Li2Zn2AsP (P-4m2, no. 115) by SCAN => atomic volume 16.2 Å³/atom
GeSb2Se2Te2 (R3m) by LAK (remark: doubtful) => electron effective mass 0.16 m₀
CrTaC2(10-10) slab (R-3m, no. 166), 5.3 Å thick film by MACE-MPA-0 (machine-learned potential) => surface energy per unit area 2.62 J m⁻²
Fe3HgC (Pm-3m, no. 221) by DFT-PBE => electron spin polarization in an energy window around EF -47.84 %, maximum site-projected spin moment 2.203 Bohr magnetons